Computed values

r2SCAN + T-matrix and Boltzmann transport predicts that As_O in ZnO (neutral, 1 unpaired electron, 1e20 defects/cm³, averaged over directions) (remark: this method missed its lab check; leaves out scattering by the defect's spin or reorientation) has a lattice thermal conductivity suppression (1 − κL/κL,0) at room temperature of 49 % and an additional thermal resistivity at room temperature of 20 m K/kW.
r2SCAN+rVV10 predicts that coherently strained Rh on Hf(0001) (1 monolayer) (remark: the slab's magnetism may be an artefact) has a work function of 4.24 eV, a minimum first-layer–substrate Hf distance of 2.54 Å, a magnitude of the Hirshfeld spin moment per top-layer atom of 0.00 μ_B and a d-band centre of the outermost atomic layer, referenced to the Fermi energy of -1.53 eV.